Computed values

(0001)-oriented Al$_4$CdP$_4$Se surface in R3m
functional: r2SCAN
remark: may be polar
surface energy: 1.01 J/m²